rutile TiO2 with 1 Be for Ti and 1 O vacancy in 16 formula units (lowest arrangement found, stress-free, space group P1, the ideal rutile cell's axes a ≤ b) was studied in LDA (remark: the same calculation in r2SCAN+rVV10 missed its lab check; the rutile cell is partly reconstructed; the rutile cell can't hold a distortion that may lower it; the cell is polar, so this may be a frozen ferroelectric's response; undoped rutile TiO2 comes out much too soft), where its soft-mode frequency along b equals 158 cm-1, its soft-mode share of the ionic permittivity along a equals 0.26 and its soft-mode share of the ionic permittivity along b equals 0.11.